Calculated properties

DFT-HSE06 gives a substitutional Mo dopant in silicon-I (in its lowest form at each charge) a CTL (0/-1) referenced to the valence band edge, cell volume changed hydrostatically by -1.5% of 1.081 eV, a CTL (0/-1) referenced to the valence band edge, cell volume changed hydrostatically by +1.5% of 1.113 eV and a (0/-1) charge transition level above the VBM at -1% strain under uniaxial stress along [110], most favorable defect orientation of 1.006 eV.
scalar-relativistic LDA predicts that the boron–cadmium neutral-atom pair in isolation (lowest electronic state found, spin-unrestricted) (remark: unlike r2SCAN's) has a Nα − Nβ at R = 1.5 Å of 1 and a Nα − Nβ at R = 1.6 Å of 1.
r²SCAN+rVV10 predicts that polar orthorhombic (Pca21) Hf0.5Zr0.5O2 with Nb on 6.25% of the cation sites and N on 3.12% of the anion sites (stress-free, one quasi-random Hf15Zr15Nb2O62N2 cell, single domain, axis 1 the long one and 3 along the polarization as counted from fluorite) (remark: not checked against measurements) has an elastic stiffness constant C44 of 92 GPa, an elastic stiffness constant C55 of 92 GPa and an elastic stiffness constant C66 of 130 GPa.
ωB97M-V//ωB97X-D3(BJ) gives the gas-phase ion-pair formation e⁻ + MoCl2(NMe2) → MoCl2⁻ + NMe2⁺ + e⁻ (remark: not checked against measurements; a ground state's spin is unsure; the ion is taken intact, though it has a lower isomer) a reaction threshold energy from thermochemistry at 0 K of 9.78 eV.